First-principles data

compound & system & functional & remark & energy relative to the separated atoms at R = 1 Å [eV] & energy relative to the separated atoms at R = 1.1 Å [eV] & energy relative to the separated atoms at R = 1.2 Å [eV] & energy relative to the separated atoms at R = 1.3 Å [eV] & energy relative to the separated atoms at R = 1.4 Å [eV] & energy relative to the separated atoms at R = 1.5 Å [eV] \\
\hline
free pair of neutral chlorine and lead atoms & zero of energy at infinitely separated atoms, lowest electronic state obtained & scalar-relativistic r2SCAN & not checked against measurements; lacks spin-orbit coupling, which matters here & 167.0 & 110.6 & 73.93 & 49.19 & 32.16 & 20.35 \\